crystal, symmetry, functional, direction-averaged coefficient of linear thermal expansion (CLTE) at 300 K [10⁻⁶/K], linear thermal expansivity α averaged over the range 300–1000 K [10⁻⁶/K], full-QHA average linear expansion coefficient α at 300 K [10⁻⁶/K], thermodynamic Gruneisen parameter (300 K), thermal pressure coefficient γ_V at 300 K [MPa/K], volumetric expansion from zero-point vibrations relative to the static lattice [% of volume], measured
AlGa3Sb4, P-43m, r2SCAN+rVV10, 6.0, 6.5, 6.2, 0.74, 1.0, 0.34, -
O3Pb2, P2_1/c, DFT (r2SCAN), 7.1, 8.0, 7.4, 0.71, 1.6, 0.47, -
AlIn3Sb4, P-43m, r2SCAN+rVV10, 5.1, 5.5, 5.3, 0.62, 0.74, 0.29, -
LiNbO3-type MgTiO3, R3c, DFT (r2SCAN), 7.8, 9.5, 8.1, 1.33, 3.9, 0.83, "MgTiO3 (R-3): linear thermal expansion coefficient 9.2 10⁻⁶/K (313 to 673 K, commercial dielectric ceramic grade)"
B6Ta5, Cmmm, DFT (r2SCAN), 5.1, 6.3, 5.2, 1.62, 4.6, 0.58, -
Ge3Si, P-4m2, DFT (r2SCAN), 5.4, 6.1, 5.5, 0.75, 1.2, 0.42, -
B3Ru2, P6_3/mmc, DFT (r2SCAN), 4.9, 6.5, 5.0, 1.47, 4.4, 0.72, -